Q: What does r2SCAN+rVV10 give for a surface Ru atom (bonded to 9 Ru, and to 2 N of the adsorbate; level with the adsorbate-free surface's top heavy atom) beside intact adsorbed N2O on bare (0001)-oriented ruthenium surface (surface concentration Γ = 0.99 nm⁻²) (remark: at best metastable, as a reacted form is lower)?
A: The shortest Ru–Ru bond length is 2.56 Å, the maximum bond distance r_max(Ru–Ru) is 2.87 Å, the shortest Ru–N bond length to the adsorbate is 2.09 Å and the maximum Ru–N bond distance to the adsorbate is 2.13 Å.